1. bare wurtzite ZnO(10-10), ordered monolayer of the phosphonic acid C2H7O3P (R-PO(OH)2 → RPO3H* + H*, R = ethyl, H* on a surface anion), 1-molecule cell, 2.98 molecules/nm²: rev-vdW-DF2 average number of bonds to the surface 2 per molecule, average distance from the adsorbate's O to the surface Zn atoms it is bonded to 1.96 angstrom
2. clean Ag(111), ordered monolayer of the carboxylic acid C7H6O2 (R-COOH → RCOO* + ½ H2, R = phenyl), 2-molecule cell, 4.63 molecules/nm²: rev-vdW-DF2 average number of bonds to the surface 3 per molecule, average distance from the adsorbate's O to the surface Ag atoms it is bonded to 2.35 angstrom